According to r2SCAN with semicore states, an O atom (bonded to 1 In and 2 Ga at 1.88 to 2.12 Å) in reduced-density amorphous InGaZnO<sub>4</sub> (ρ = 5.53 g cm⁻³) (pristine, quenched model 6) (remark: such values missed their lab check; a learned potential made the glass) has a NQCC C_Q for ¹⁷O of 5.36 MHz.